Computed values

We ran ωB97M-V//ωB97X-D3(BJ) on gaseous AlMe(nBu) (name: butyl(methyl)aluminium) and found that its Al 3p share of the orbital emptied by vertical ionization is 45 %, its Al 3s share of the orbital emptied by vertical ionization is 25 %, its C 2p share of the orbital emptied by vertical ionization is 15 %, its H 1s share of the orbital emptied by vertical ionization is 4 %, its C 2s share of the orbital emptied by vertical ionization is 4 % and its share of the orbital emptied by vertical ionization that lies outside the free atoms' occupied shells is 6 %.

When gaseous AlH(NEtMe) (name: (ethylmethylamido)hydridoaluminium) is calculated with ωB97M-V//ωB97X-D3(BJ), the Al 3p share of the orbital emptied by vertical ionization is 44 %, the Al 3s share of the orbital emptied by vertical ionization is 30 %, the H 1s share of the orbital emptied by vertical ionization is 13 %, the share of the orbital emptied by vertical ionization that lies outside the free atoms' occupied shells is 6 % and the root-mean-square radius of the orbital emptied by vertical ionization is 1.8 Å.

We ran ωB97M-V//ωB97X-D3(BJ) on gaseous AlMe(NHMe) (name: methyl(methylamido)aluminium) and found that its Al 3p share of the orbital emptied by vertical ionization is 39 %, its Al 3s share of the orbital emptied by vertical ionization is 33 %, its C 2p share of the orbital emptied by vertical ionization is 12 %, its share of the orbital emptied by vertical ionization that lies outside the free atoms' occupied shells is 6 % and its root-mean-square radius of the orbital emptied by vertical ionization is 1.8 Å.

When gaseous AlMeEt (name: ethyl(methyl)aluminium) is calculated with ωB97M-V//ωB97X-D3(BJ), the Al 3p share of the orbital emptied by vertical ionization is 40 %, the Al 3s share of the orbital emptied by vertical ionization is 28 %, the C 2p share of the orbital emptied by vertical ionization is 16 %, the H 1s share of the orbital emptied by vertical ionization is 5 %, the C 2s share of the orbital emptied by vertical ionization is 4 % and the share of the orbital emptied by vertical ionization that lies outside the free atoms' occupied shells is 7 %.